At the r2SCAN ΔSCF on r2SCAN+rVV10 geometries level, an O atom (bonded to W; accepting an H bond from O) of intact adsorbed WOCl4 on hydroxylated α-Al2O3(0001) slab carrying 15.3 bridging OH groups per square nanometer of surface (coverage = 0.73/nm2) (remark: not checked against measurements; a bond of the surface opens) shows an initial-state contribution to the O 1s core-level shift relative to O bonded to W in gas-phase WOCl4 of -2.04 eV.